amorphous In-Ga-O with In:Ga = 1:1, Ga atom (bonded to 6 O; 3.30 Å from the defect) at an O vacancy holding two H (charge +2; as one H on metal and a hydroxyl; the missing O was bonded to 1 In and 2 Ga; nearest metals Ga at 1.6 Å, In at 2.1 Å, Ga at 2.7 Å, Ga at 3.0 Å and In at 3.2 Å) / HSE06 on r2SCAN geometries (remark: such values missed their lab check; a learned potential made the glass) / ⁷¹Ga quadrupolar coupling constant C_Q: -13.9 MHz
aqueous conversion of [Y(C3H2O4)(H2O)5]⁺ (capped trigonal prismatic, singlet, ligand bound by 2 carboxyl O) to [Y(C3H2O4)(H2O)7]⁺ (square antiprismatic, singlet, ligand bound by 1 carboxyl O), balanced by liquid water; ligand, in any protonation state: malonate / ωB97M-V/SMD//B3LYP-D4 with 12 explicit outer waters and a learned potential's vibrations (remark: not checked against measurements; unsure by about 10 kJ/mol) / Gibbs energy change under standard-state conditions at 25 °C: 20.0 kJ mol⁻¹
Ni/Si-terminated NiSi(111) with one Ni atom 4.0 Å below the surface replaced by N, b < a < c setting, N relaxes off-site / RPBE on rescaled rev-vdW-DF2 geometries (remark: the same calculation in rev-vdW-DF2 missed its lab check on pure metals) / substitution energy ΔE_sub (N source: NH3 gas minus 3/2 H2, Ni sink: bulk ferromagnetic Ni): 2.84 eV
one N atom replacing one O atom in amorphous In-Ga-Zn oxide (In:Ga:Zn atomic ratio 2:2:1), original O-site coordination: 1 Zn + 3 In at 1.91, 2.14, 2.18 and 2.25 Å, respectively / HSE06 (relaxed in HSE06) (remark: a learned potential made the glass; not checked against measurements, and a related check on crystals missed; one site in one model) / (+1/0) level's depth below the conduction band minimum: 0.91 eV / (+1/0) level relative to the valence band maximum: 1.74 eV
OH-terminated amorphous TiO2 (4.1 OH nm⁻²), reaction O-H* + HfCl4 → O-HfCl3* + HCl at a full inhibitor layer of butylphosphonic acid (bound by BuPO3H2 + OH* → PC4H10O3* + H2O; 3.4 per nm²), lateral cell area: 1.46 nm² / r2SCAN+rVV10 (remark: not checked against measurements; a surface atom is drawn up, over an unknown barrier; one patch of a glass that a learned potential made; other bonds change too) / reaction energy from the separated reactants to the separated products: 0.98 eV
gaseous MoH(CO)2⁺, triplet, cation of: dicarbonylhydridomolybdenum / PBE0-D3(BJ)//ωB97X-D3(BJ) (remark: the singlet is spin-contaminated, so the true gap is probably about twice this; a ground state's spin is unsure) / relative electronic energy of the singlet (triplet = 0): 0.33 eV
the reaction HF* → F* + H* on Ru(0001) precovered with 9.8 F per nm², 1.02 nm² cell / harmonic transition-state theory on rev-vdW-DF2 (remark: this method missed its lab check on clean surfaces' barriers; an adsorbed state may be short-lived; the barrier may be too high, as the path starts above the reactants' lowest state; the layer rearranges into a higher form than its reference, and a lower one may exist) / lg(k_fwd/s⁻¹) at 200 °C: -2.7 / lg(k_fwd/s⁻¹) at 300 °C: 0.2 / lg(k_fwd/s⁻¹) at 400 °C: 2.2
CaMgSi2O6 (amorphous), reaction Si-O + H2O → Si-OH + H-O of one molecule with one Si-O bond, at a 1.59 Å scissile bond chosen as representative, where the attacked silicon has 4 O ligands and the leaving oxygen binds 1 Si and 2 Ca at 129° and 130° to the bond / PBE0-D3(BJ) on r2SCAN+rVV10 geometries (remark: the same calculation in r2SCAN+rVV10 missed its lab check on reaction energies; a learned potential made the glass; other bonds change too; the search is unsure in glasses with a metal; the attacked bond doesn't fully break) / reaction energy relative to the gas-phase molecule and the pristine glass (negative = exothermic): 0.35 eV
periclase (MgO), (v_Mg + H_i) complex, charge +1, spin 1, about Cs symmetry, nucleus: O with 6 Mg at 2.05 to 2.14 Å, 5.9 Å from the atom with the most spin / PBEsol on HSE06 geometries (remark: HSE06, which gave the structure, may spread the hole too far) / isotropic ¹⁷O hyperfine constant A_iso: -0.52 MHz / oxygen-17 anisotropic hyperfine constant b, defined by A∥ = a + 2b: -2.99 MHz / ¹⁷O quadrupolar coupling constant C_Q: -0.56 MHz / integrated spin magnetization in the atom's Voronoi volume: 0.039 electrons
amorphous In-Zn-O with In:Zn = 1:3, O atom (bonded to 1 In and 3 Zn; 2.87 Å from the defect) at an O vacancy (charge +2; the missing O was bonded to 2 In and 2 Zn; nearest metals In at 2.1 Å, Zn at 2.6 Å, Zn at 2.6 Å, In at 2.7 Å and Zn at 3.2 Å) / r2SCAN (remark: not checked against measurements; a learned potential made the glass; includes a lasting rearrangement of the glass; without the cell's charged background, about 0.2 eV higher per unit of positive charge; with the core hole its sign may differ) / O 1s binding energy shift without final-state effects, relative to the O average in the defect-free film: -0.30 eV / O 1s BE shift (initial state only, same atom, defective minus pristine): -0.10 eV
peroxide center from intrinsic hole trapping (q = +2) in amorphous indium-gallium-zinc oxide with a metal atom ratio of 1:3:2, on atoms within a few Å of an O site at the top of the valence band, originally bonded to Zn at 1.93 Å, Zn at 2.07 Å, In at 2.09 Å, Zn at 2.14 Å / HISS (remark: a learned potential made the glass; not checked against measurements, and a related check on crystals missed; a single hole may be bound too weakly; one site in one model) / effective Hubbard correlation energy U of the defect: -0.93 eV
Si dangling bond with three C neighbors and an added H atom near the polar 4H-SiC/SiO2 interface in model 3, 0.7 Å inside 4H-SiC from interface 1, SiO2/4H-SiC on the (0001) Si face / HISS (remark: one site in one model; a lower structure may be missing; the same calculation in HSE06 missed its lab check) / E_bind of H (isolated-atom reference, positive = stable against loss of the atom), same charge 0 with and without the atom: 3.94 eV / E_b(H) (free-atom reference, E_F = E_V of 4H-SiC, positive if bound): 2.11 eV / energy cost of removing the bound H as a free atom with E_F at mid-gap of 4H-SiC: 3.94 eV / E_bind(H) (isolated-atom reference, exothermic positive, E_F = E_CBM of 4H-SiC): 3.58 eV